DFT results

At the r2SCAN+U shifted to the HSE06 gap level, Cs2CdNiF6 (Fm-3m, #225) shows a refractive index at long wavelengths of 1.60, an electronic permittivity of 2.56, a refractive index at 589 nm of 1.61, a Abbe number of 69, an onset of direct absorption at 1 per μm of 6.17 eV and a computed onset above band gap of 0.54 eV.
According to r2SCAN+rVV10 shifted to the HSE06 gap, Pb5SnBr12 (C2/m) has a refractive index at long wavelengths of 2.21, an electronic permittivity of 4.88, a refractive index at 589 nm of 2.32, a birefringence at long wavelengths of 0.083, a birefringence at 589 nm of 0.093 and a Abbe number of 14.
At the r2SCAN+rVV10 shifted to the HSE06 gap level, MgSb2Se4 (C2/m) shows a refractive index at long wavelengths of 3.81, an electronic permittivity of 14.5, a refractive index at 589 nm of 4.82, a birefringence at long wavelengths of 0.310, a birefringence at 589 nm of 0.885 and an onset of direct absorption at 1 per μm of 1.29 eV.
At the r2SCAN+rVV10 shifted to the HSE06 gap level, K3Na2SnBi3 (Ibca, #73) shows a refractive index at long wavelengths of 3.42, an electronic permittivity of 11.7, a refractive index at 589 nm of 3.17, a birefringence at long wavelengths of 0.493, a birefringence at 589 nm of 0.955 and an onset of direct absorption at 1 per μm of 0.53 eV.
At the r2SCAN+rVV10 shifted to the HSE06 gap level, AuIrF6 (P-1, #2) shows a refractive index at long wavelengths of 2.34, an electronic permittivity of 5.49, a refractive index at 589 nm of 2.72, a birefringence at long wavelengths of 0.640, a birefringence at 589 nm of 2.410 and an onset of direct absorption at 1 per μm of 1.80 eV.
According to r2SCAN+rVV10 shifted to the HSE06 gap, SiCl4 (P21/c, #14) has a refractive index at long wavelengths of 1.66, an electronic permittivity of 2.76, a refractive index at 589 nm of 1.68, a birefringence at long wavelengths of 0.002, a birefringence at 589 nm of 0.002 and a Abbe number of 52.
At the r2SCAN+rVV10 shifted to the HSE06 gap level, C6H8Cl2CuN4 (P-1, #2) shows a refractive index at long wavelengths of 1.75, an electronic permittivity of 3.06, a refractive index at 589 nm of 1.78, a birefringence at long wavelengths of 0.172, a birefringence at 589 nm of 0.185 and a Abbe number of 35.
At the r2SCAN+rVV10 shifted to the HSE06 gap level, Cs6H3Br2Cl (C2/m, #12) shows a refractive index at long wavelengths of 1.65, an electronic permittivity of 2.71, a refractive index at 589 nm of 1.68, a birefringence at long wavelengths of 0.008, a birefringence at 589 nm of 0.010 and a Abbe number of 27.
At the r2SCAN shifted to the HSE06 gap level, CaGa2SiO6 (C2/c) shows a refractive index at long wavelengths of 1.70, an electronic permittivity of 2.88, a refractive index at 589 nm of 1.71, a birefringence at long wavelengths of 0.064, a birefringence at 589 nm of 0.067 and a Abbe number of 53.
At the r2SCAN+rVV10 shifted to the HSE06 gap level, PaBr3Cl (Cmcm, #63) shows a refractive index at long wavelengths of 1.84, an electronic permittivity of 3.40, a refractive index at 589 nm of 1.88, a birefringence at long wavelengths of 0.176, a birefringence at 589 nm of 0.194 and a Abbe number of 32.
According to r2SCAN shifted to the HSE06 gap, CaSnF6 (P312, #149) has a refractive index at long wavelengths of 1.42, an electronic permittivity of 2.01, a refractive index at 589 nm of 1.42, a birefringence at long wavelengths of 0.010, a birefringence at 589 nm of 0.011 and a Abbe number of 92.
At the r2SCAN shifted to the HSE06 gap level, Rb2ZnNp3O12 (C2/m, #12) shows a refractive index at long wavelengths of 2.00, an electronic permittivity of 4.00, a refractive index at 589 nm of 2.07, a birefringence at long wavelengths of 0.039, a birefringence at 589 nm of 0.072 and a Abbe number of 18.
At the r2SCAN shifted to the HSE06 gap level, Na2Ba6Nb2O9(PO4)2 (P-3m1, #164) shows a refractive index at long wavelengths of 1.89, an electronic permittivity of 3.56, a refractive index at 589 nm of 1.92, a birefringence at long wavelengths of 0.009, a birefringence at 589 nm of 0.008 and a Abbe number of 38.
At the r2SCAN+rVV10 shifted to the HSE06 gap level, K5NaO2Br2 (Amm2, #38) shows a refractive index at long wavelengths of 1.66, an electronic permittivity of 2.74, a refractive index at 589 nm of 1.71, a birefringence at long wavelengths of 0.001, a birefringence at 589 nm of 0.001 and an onset of direct absorption at 1 per μm of 2.56 eV.
According to r2SCAN shifted to the HSE06 gap + spin-orbit coupling, LiPbBrF2 (Cmcm, #63) has a refractive index at long wavelengths of 1.94, an electronic permittivity of 3.78, a refractive index at 589 nm of 2.01, a birefringence at long wavelengths of 0.099, a birefringence at 589 nm of 0.121 and a Abbe number of 20.
At the r2SCAN shifted to the HSE06 gap level, BaAgScS3 (Cmcm, #63) shows a refractive index at long wavelengths of 2.52, an electronic permittivity of 6.37, a refractive index at 589 nm of 2.73, a birefringence at long wavelengths of 0.101, a birefringence at 589 nm of 0.151 and an onset of direct absorption at 1 per μm of 2.43 eV.